{"formula": "orthorhombic S3SnSr", "sg": "Pnma, #62", "xc": "r2SCAN", "remark": "doubtful", "direction-averaged optical dielectric constant": 8.389, "polarization-averaged long-wavelength refractive index": 2.897}
{"formula": "cubic BaMgSr2", "sg": "Fm-3m, #225", "xc": "HSE06", "formation energy [eV atom⁻¹]": 0.05}